Calculated properties

| compound | space group | theory | result |
|---|---|---|---|
| Ni6HfGe4 | P-6m2 | r2SCAN meta-GGA | n(Ge 4p) per atom summed over filled states 3.1; Ge 4p-band center vs. E_F (occupied states) -4.42 eV |
| BeHgS2 | Cm | r2SCAN meta-GGA | n(Hg 5d) per atom summed over filled states 9.9; mercury 5d band centre (filled states only, valence band top at zero) -6.63 eV; n(S 3p) per atom summed over filled states 4.8; sulfur 3p band centre (filled states only, valence band top at zero) -2.99 eV |
| IrTi4Hf | C2/m | r2SCAN meta-GGA | n(Hf 5d) per atom summed over filled states 3.2; Hf 5d-band center vs. E_F (occupied states) -2.04 eV; n(Ti 3d) per atom summed over filled states 2.9; Ti 3d-band center vs. E_F (occupied states) -1.52 eV; n(Ir 5d) per atom summed over filled states 7.9; Ir 5d-band center vs. E_F (occupied states) -3.69 eV |
| C6H18FeHgN4S5Sb2 | P-1 | r2SCAN+rVV10 | n(C 2p) per atom summed over filled states 2.8; carbon 2p band centre (filled states only, valence band top at zero) -7.11 eV; n(S 3p) per atom summed over filled states 4.8; sulfur 3p band centre (filled states only, valence band top at zero) -3.04 eV |
| Gd5Sb3 | P6_3/mcm | r2SCAN+rVV10 | n(Gd 5d) per atom summed over filled states 2.2; Gd 5d-band center vs. E_F (occupied states) -2.28 eV; n(Gd 4f) per atom summed over filled states 7.0; Gd 4f-band center vs. E_F (occupied states) -5.96 eV; n(Sb 5s) per atom summed over filled states 1.5; Sb 5s-band center vs. E_F (occupied states) -10.00 eV |
| C5H4N4S | Ibam | r2SCAN+rVV10 | n(C 2p) per atom summed over filled states 2.4; carbon 2p band centre (filled states only, valence band top at zero) -5.84 eV; n(H 1s) per atom summed over filled states 0.6; hydrogen 1s band centre (filled states only, valence band top at zero) -7.53 eV; n(N 2p) per atom summed over filled states 3.4; nitrogen 2p band centre (filled states only, valence band top at zero) -5.43 eV |
| Sn3InRh4La2 | P-4m2 | r2SCAN meta-GGA | n(Sn 5p) per atom summed over filled states 2.6; Sn 5p-band center vs. E_F (occupied states) -3.04 eV |
| ReTb2B6 | Pbam | r2SCAN meta-GGA | n(Tb 5d) per atom summed over filled states 2.1; Tb 5d-band center vs. E_F (occupied states) -3.39 eV; n(Re 5d) per atom summed over filled states 5.7; Re 5d-band center vs. E_F (occupied states) -2.45 eV; n(B 2p) per atom summed over filled states 2.4; B 2p-band center vs. E_F (occupied states) -3.76 eV |